Computed values

Within RPBE ΔSCF on r2SCAN+rVV10 geometries, a surface Al atom (bonded to 9 Al, and to O of the adsorbate; level with the adsorbate-free surface's top heavy atom) beside reacted W(CO)6 (split into C6O5W (on Al) and O (on Al)) on bare Al(111) (coverage 0.91 per nm²) (remark: its lab check passed, but had no case like this; other products may be lower) is found to have an Al 2p3/2 core-level binding energy (CLBE, Fermi-level reference, aligned to one measured peak) of 73.08 eV and an Al 2p3/2 core-level shift with respect to the substrate line of 0.44 eV.

Within HSE06 ΔSCF on r2SCAN+rVV10 geometries, a surface Al atom (bonded to 3 N and F; 1.8 Å below the adsorbate-free surface's top heavy atom; one of 2 alike) beside intact adsorbed NH3 on AlN(0001), with three F for every four top Al atoms (coverage 1.00 per nm²) (remark: its lab check passed, but had no case like this; the slab has an unscreened polarization field; the slab's own field lowers the top's lines by roughly 0.55 eV against the substrate's; its calibration, in a metal, may not carry over; a bond of the surface opens) is found to have an Al 2p3/2 binding energy (referenced to the vacuum level of the adsorbate-free surface, calibrated to one measured line) of 80.99 eV.

A surface Al atom (bonded to 6 O; 0.7 Å below the adsorbate-free surface's top heavy atom) beside reacted SiMe2Cl2 (split into C2H6ClSi (on O) and Cl (on Al)) on clean α-Al2O3(0001) (adsorbed at an areal density of 0.73/nm²) was studied in r2SCAN ΔSCF on r2SCAN+rVV10 geometries (remark: its lab check passed, but had no case like this; its calibration, in a metal, may not carry over; other products may be lower), where its Al 2p3/2 binding energy (referenced to the vacuum level of the adsorbate-free surface, calibrated to one measured line) equals 78.75 eV.